DFT results

Task: estimate the HSE result for CaMgAu$_2$ (P4/mmm, No. 123).
Answer: average volume per atom 21.0 A^3/atom

Q: What does DFT-LDA give for BaSrBi$_2$B$_2$S$_8$ (Cm, No. 8)?
A: The average volume per atom is 22.2 A^3/atom.